At the HSE06 on r2SCAN geometries level, Si (Fd-3m) with V on 1.56% of the Si sites (7.7×10²⁰ cm⁻³) (periodic array of neutral dopants, at the undoped r2SCAN lattice, no spin-orbit coupling) (remark: not checked against measurements; unreliable, as the coarse k-mesh may polarize the carriers falsely; its carriers are neither clearly free nor bound) shows a magnetic moment per dopant atom of 3 Bohr magnetons, a magnetic moment of the vanadium atom of 2.33 Bohr magnetons and a magnetic moment on the atoms neighboring V of -0.05 Bohr magnetons.